Calculated properties

inverse perovskite Sr$_3$GeO in Pnma (temperature: 300) was studied in Boltzmann equation in PET-MAD, on a structure that the potential relaxed and DFT didn't, where its mean lattice thermal conductivity κ$_L$ at room temperature (BTE, machine learning potential) equals 2.34 W/m-K, its maximum directional lattice thermal conductivity κ$_{lat}$ at room temperature (BTE with MLIP force constants) equals 2.49 W/m-K, its LTC in the most thermally resistive direction at room temperature from the phonon Boltzmann equation with MLIP force constants equals 2.20 W/m-K, its κ$_L$ anisotropy (max/min) at room temperature from the phonon BTE with an ML potential equals 1.13, its directionally averaged lattice thermal conductivity κ$_L$ of the isotopically pure crystal at room temperature from the phonon BTE with an ML potential equals 2.36 W/m-K and its mean frequency-normalised phonon linewidth at room temperature from MLIP-based Boltzmann transport equals 2.29 %.